{"compound": "freestanding HfO2 membrane with (111) faces and 5 cation layers, derived from the polar oIII polymorph (Pca2_1)", "system": "polar c axis, coverage of 1 H2O per 45 Å² on each face", "method": "one-shot HSE06 on r2SCAN+rVV10 orbitals and geometries", "remark": "not checked against measurements; includes the effect of the field from its faces' net charge", "surface excess energy per unit area relative to the parent crystal and gaseous H2O at 0 K, averaged over both sides [J/m^2]": 0.831, "total energy referenced to the bulk monoclinic (P21/c) crystal and isolated H2O molecules at T = 0 K [meV per cation]": 304.9}